## ZnS (F4̄3m), Li replacing Zn at a full screw dislocation, Burgers vector 1/2⟨110⟩, line along ⟨110⟩, core structure: shuffle set, in the middle of a six-membered ring, one defect per 15.2 Å of line
r2SCAN results
distance between lithium and its closest atom in the bulk, charge -1: 2.36 Å
Löwdin charge of Li in the bulk, charge state -1: 0.61 e

## BAs (F4̄3m), lithium interstitial at the B-core 90-degree Shockley partial, Burgers vector 1/6⟨112⟩, line along ⟨110⟩, glide plane (111), core structure: glide set, with the double-period reconstruction, one defect per 13.5 Å of line
r2SCAN results
distance between lithium and its closest atom in the bulk, charge +1: 2.12 Å
Löwdin charge of Li in the bulk, charge state +1: 0.77 e

## SiC (F4̄3m), Li interstitial at the perfect screw (0°) dislocation, Burgers vector 1/2⟨110⟩, line along ⟨110⟩, core structure: glide set, reconstructed with a double period, one defect per 12.3 Å of line
r2SCAN results
distance between lithium and its closest atom in the bulk, charge +1: 1.89 Å
Löwdin charge of Li in the bulk, charge state +1: 0.78 e